Computed values

compound & space group & system & method & remark & result \\
\hline
monoclinic ordered Ge₀.₂₅Si₀.₇₅O₂ & C2 & ε_[010] = -1%, uniaxial & DFT (PBEsol) & - & electron effective mass 0.59 m_0 \\
LaY2ScO6 & R3 & - & DFT (PBE) & - & volume 14.5 Å³ per atom \\
tetragonal KMgSb & P4/nmm & (001)-plane biaxial strain: -2% & HSE06@PBE & - & calculated min. direct gap 1.856 eV \\
VMoN2 & R-3m & - & WC & doubtful: it includes the strain energy of another functional's geometry & ΔHf -0.67 eV atom⁻¹ \\
monoclinic Ru₂Co₄NiPt & P2/m & (010)-plane biaxial strain: -1.5% & DFT (PBE) & - & maximum distance from Pt to its first-shell neighbors 2.680 angstrom; strain perpendicular to the (010) plane 1.122 % \\
monoclinic V₃MnP₄O₁₆ & Pm & - & r2SCAN meta-GGA & - & calculated band gap on the k-point mesh, which may exceed the true gap (0 if below 0.1 eV) 0.00 eV \\
cubic perovskite LaAlO₃ & - & (111)-plane biaxial strain: +4.5% & DFT (PBE) & without LO-TO splitting & highest phonon wavenumber at q = 0 (without LO–TO splitting) 579 cm⁻¹ \\
orthorhombic HfWTiO₆ & Imm2 & - & MACE-MPA-0 (machine-learned potential) & - & lowest zone-centre optic mode frequency (negative when imaginary) -65.66 cm⁻¹ \\
Mo2S3Te & P3m1 & +0.5% uniaxial strain along [11-20] & rVV10 & - & volume 20.3 Å³ per atom \\
Pb2ZrNbO6 & R3m & - & AM05 & doubtful: it includes the strain energy of another functional's geometry & ΔHf -2.18 eV atom⁻¹ \\
monoclinic Pb₂MoO₅ & C2/m & ε_[010] = -1%, uniaxial & DFT (PBE) & doubtful & electron effective mass 1.18 m_0 \\
La4Os4Fe2O19 & I222 & - & PBE+U & - & lattice parameter along the a axis 8.983 angstrom; b-axis length 9.051 angstrom; c lattice constant 9.211 angstrom \\
tetragonal MoN & I4/mmm & - & r2SCAN+rVV10 & - & average DOS within approximately ±0.2 eV of the Fermi level 0.468 states/eV per atom \\
trigonal RuIr & P3m1 & - & DFT (PBEsol) & - & calculated VBM–CBM gap 0.00 eV \\
tetragonal Ba₂HfPbO₆ & P4/mmm & - & DFT-LDA & without LO-TO splitting & highest phonon wavenumber at q = 0 (without LO–TO splitting) 733 cm⁻¹ \\
monoclinic ordered Hf₀.₂₅Ti₀.₇₅O₂ & P2 & ε_[001] = -2%, uniaxial & GFN1-xTB (tight binding) & - & E(ε) − E(0) 2.348 meV per atom; σ (uniaxial, tension positive) -3.937 GPa \\